Calculated properties

Q: What does HSE06 ΔSCF on r²SCAN+rVV10 geometries give for a Cl atom (bonded to Hf, and to Hf of the surface; accepting an H bond from O) of intact adsorbed HfCl4 on surface-hydroxylated m-HfO$_{2}$(001) (7.6 OH_br/nm²) (surface coverage 0.95 nm⁻²) (remark: not checked against measurements; partly dissociated, with a bond stretched by over 18%)?
A: The Cl 2p3/2 core-electron binding energy shift (ΔCEBE) relative to Cl bound to Hf in an isolated HfCl$_{4}$ molecule is -2.23 eV.

Task: estimate the PBEsol ΔSCF on r²SCAN+rVV10 geometries result for a Cl atom (bonded to Nb; Cl-Nb 2.44 Å) of intact adsorbed NbCl5 on clean (0001)-oriented α-Al$_{2}$O$_{3}$ surface (surface coverage 0.73 nm⁻²) (remark: not checked against measurements; at best metastable, as a reacted form is lower; less sure, as electrons probably drifted into a level that the hole pulls down).
Answer: ΔBE Cl 2p3/2 vs. gaseous NbCl$_{5}$ reference averaged over 5 Cl atoms bonded to Nb -2.92 eV